First-principles data

the Sr–Bi pair (neutral atoms, isolated) (lowest electronic state found, relative to the separate atoms) was studied in scalar-relativistic r2SCAN (remark: not checked against measurements), where its interaction energy ΔE_int at 0.8 Å equals 738.1 eV, its interaction energy ΔE_int at 0.9 Å equals 460.1 eV and its interaction energy ΔE_int at 1 Å equals 296.2 eV. Within RPBE on rescaled r2SCAN geometries, a free-standing (110) nanofilm (thickness 0.67 nm) of W in Im3̄m (3 atomic layers, with 7 O atoms/nm² adsorbed in an ordered layer on the top face) (remark: this method missed its lab check on elements' work functions) is found to have a (Φ_top + Φ_bottom)/2 of 4.89 eV. Within r2SCAN+rVV10, a surface Si atom (bonded to Cl and 3 Ge; 2.0 Å below the surface's top heavy atom) of Si₀.₅Ge₀.₅(100)-(2×1) slab whose dimer atoms each carry one Cl (remark: one random arrangement of the alloy) is found to have a bond distance R(Si–Cl) of 2.04 angstrom, a length of the shortest silicon–germanium bond of 2.38 angstrom and a maximum Si–Ge bond length of 2.46 angstrom. Within r2SCAN, a Zn atom (bonded to 4 O; to 5 O without the defect; 2.85 Å from the defect) at interstitial H (charge -1; as a hydroxyl; nearest metals In at 2.4 Å, Zn at 2.5 Å, Ga at 2.6 Å, Zn at 2.9 Å and In at 3.0 Å) in InGaZnO₄ (amorphous) (remark: such values missed their lab check; a learned potential made the glass; the structure isn't a minimum in HSE06; it may ionize in a larger cell; metals trap two of the electrons, and in HSE06 such forms are almost never as stable as charge +1) is found to have a ⁶⁷Zn quadrupole coupling constant (C_Q) of 20.3 MHz and a ηQ of 0.35. polar orthorhombic (Pca21) ZrO2 with Y on 6.25% of the cation sites and compensating vacancies on 1.56% of the O sites, with the dopants filling adjacent cation planes in turn, normal to the polar phase's c axis (stress-free, Zr30Y2O63 cell, uniform polarization reversal through the tetragonal structure) was studied in r2SCAN+rVV10, where its volume per cation site at the transition state equals 34.23 Å^3 and its theoretical band-gap energy (at the transition state) equals 4.27 eV. the CO⁺ + F + 2e⁻ channel in electron ionization of gaseous FCO was studied in CCSD(T)//ωB97X-D3(BJ) (remark: not checked against measurements), where its thermochemical threshold at 0 K equals 15.40 eV. An O atom (bonded to 4 Zn; 2.45 Å from the defect) at an O vacancy holding two H (charge 0; as two H on metals; the missing O was bonded to 1 In and 3 Zn; nearest metals Zn at 2.0 Å, Zn at 2.1 Å, In at 2.4 Å, Zn at 2.6 Å and Zn at 2.6 Å) in amorphous In-Zn mixed oxide with a molar In-to-Zn ratio of 1:5 was studied in HSE06 on r2SCAN geometries (remark: such values missed their lab check; a learned potential made the glass), where its ¹⁷O quadrupolar coupling constant C_Q equals 2.29 MHz. Pt⁺ production in the gas phase through e⁻ + PtI → Pt⁺ + I + 2e⁻ was studied in PBE0-D3(BJ)//ωB97X-D3(BJ) (remark: not checked against measurements; includes a large, rough spin-orbit shift), where its thermochemical threshold at 0 K equals 11.57 eV. Within rev-vdW-DF2, the band of the Si-O stretch of OH bonded to Si (mixed with the motion of the slab's own bonds; the lower in wavenumber of 2 such; 2 modes per cell) at the reacting site after the step O-H* + O-HfCl3* → (O)2HfCl2* + HCl (earlier: HfCl4 binds at O-H and loses Cl as HCl) on a-SiO₂ (4.1 OH/nm²) (1.5 nm² cell) (remark: not checked against measurements; one small patch, and a learned potential made the glass; the product may have lower forms) is found to have an IIR per cell (E ⊥ surface) of 12 km/mol. the gas-phase dissociative electron attachment e⁻ + GeMe(NH2) → Ge(NH2)⁻ + CH3 was studied in B2GP-PLYP-D3(BJ)//ωB97X-D3(BJ) (remark: not checked against measurements), where its thermochemical threshold at 0 K equals 2.54 eV. Within r2SCAN + one-dimensional multiphonon theory with HSE06 coupling, Ag on Si's site next to interstitial H in diamond cubic Si in Fd-3m (net spin 2 μB at charge 0 and 1 μB at charge -1) (remark: the spin is unsure; from an extrapolated curve; such values missed their lab check badly, and real capture can be far faster) is found to have a direct multiphonon electron capture cross-section at room temperature, charge state 0 of 9.9e-17 cm². Within PBEsol, the polar Pca2₁ phase of Hf₀.₅Zr₀.₅O₂ with 6.25 cat.% Lu and compensating vacancies on 1.56% of O sites ((001) film at -2% biaxial strain, one quasi-random Hf15Zr15Lu2O63 cell, single domain, axis 1 the long one and 3 along the polarization as counted from fluorite) (remark: not checked against measurements) is found to have a C11 of 423 GPa, a C22 of 383 GPa, a C33 of 404 GPa, a C23 of 147 GPa, a C13 of 141 GPa and a C12 of 195 GPa. Within B2GP-PLYP-D3(BJ)//ωB97X-D3(BJ), the gas-phase dissociative ionization e⁻ + Ga(NMe3) → Ga⁺ + NMe3 + 2 e⁻ (remark: not checked against measurements) is found to have a thermochemical threshold at 0 K of 6.51 eV. Within ωB97X-D3(BJ), the bimolecular gas-phase addition step HCHO + OsO₄ → OsO₂(HCOO)(OH) is found to have an entropy of activation at 298 K and 1 bar (singlet pathway, from separated reactants) of -140.0 J/(mol K) and a ZPE contribution to ΔH‡ relative to the separated reactants on the singlet surface of -3.4 kJ/mol. Within HSE06, an adatom of O on free-standing monolayer WSe2 (2H) under 2% biaxial compression is found to have a charge state with the lowest formation energy at midgap EF of 0.00 e and a one and only stable charge state of 0.00 e. AlMe3 adsorbed on bare β-Si3N4(10-10) (coverage 0.76 per nm², reacted: split into AlCH3 (on N) and 2 × CH3 (on Si), 2 Al-C bonds opened) was studied in RPBE-D3//r2SCAN+rVV10 (remark: not checked against measurements), where its reactive adsorption energy (against half a free Al2Me6 molecule) equals -7.24 eV.